First-principles data

compound; case; method; shortest Sc-O bond length (center to ligand) [angstrom]; d_max(Sc-O), center to ligand [angstrom]; shortest Sc-N bond length (center to ligand) [angstrom]; d_max(Sc-N), center to ligand [angstrom]; IAO partial charge of the central Sc atom [e]; Bader charge of the central Sc atom [e]
gaseous Sc(dmae)3; dmae: 2-dimethylaminoethoxo; PBE0-D3(BJ); 1.968; 1.994; 2.390; 2.623; 1.35; 2.09